First-principles data

Crystal, Space group, System, Theory, Remark, Result
SrPtGe2Si, I4mm, -, DFT (LDA), -, D(E) averaged from about 0.2 eV below to about 0.2 eV above E_F 0.324 states/eV per atom
RuGe2, C2/m, P = 20 GPa, HSE03, -, atomic volume 13.9 Å^3/atom
Ga2S2Te, I41md, -, DFT (r2SCAN), -, lowest zone-centre optic mode frequency (negative when imaginary) 52.93 cm-1; average ε_∞ 5.832; n_∞ (orientational average) 2.415; linear birefringence (e-ray index minus o-ray index) -0.082
YCuBC, P4/nmm, -, SOGGA11, -, D(E) averaged from about 0.2 eV below to about 0.2 eV above E_F 0.269 states/eV per atom
MgTaRu2, Fm-3m, -, hybrid DFT (HSE06), -, atomic volume 14.9 Å^3/atom
ordered PbGeS1.5Se0.5, R-3m, -, DFT-PBEsol, -, atomic volume 22.9 Å^3/atom
BaBi2O6, P-31m, -, HSE06+BSE, -, exciton binding energy (lowest direct state) 0.578 eV
ordered Cs1.5Na0.5MoO4, P-3m1, -, hybrid DFT (HSE06), -, atomic volume 21.1 Å^3/atom
GaPbIO6, P312, ε_biax = +0.5% in the (0001) plane, DFT-PBEsol, -, lowest zone-centre optic mode frequency (negative when imaginary) 79.70 cm-1; average ε_∞ 4.724; n_∞ (orientational average) 2.174
ScZn2SbS3O3, P1, -, DFT-PBEsol, -, formation energy from the elements -1.31 eV atom⁻¹
Ba2Nb2O7, C2/m, under uniaxial strain of +3% in the [010] direction, DFT (r2SCAN), without LO-TO splitting, maximum zone-center phonon frequency (no LO-TO splitting) 891 cm-1
CaMg3PAsI2, Pm, -, DFT-PBEsol, doubtful, average ε_∞ 7.509; n_∞ (orientational average) 2.740
paramontroseite VO2, Pnma, +1.2% biaxial strain in the (010) plane, HSE12s, -, net magnetic moment μ 0.33 μB per atom
As2Se3, P-3m1, -, r2SCAN+D3(BJ), -, lowest zone-centre optic mode frequency (negative when imaginary) 53.83 cm-1
SrCdO2, P4/mmm, in the SrCuO2 lattice, WC, -, D(E) averaged from about 0.2 eV below to about 0.2 eV above E_F 0.149 states/eV per atom
ordered GaP0.25As0.5Sb0.25, Pmm2, -, PET-OMAD-S (machine-learned potential), without LO-TO splitting, maximum zone-center phonon frequency (no LO-TO splitting) 345 cm-1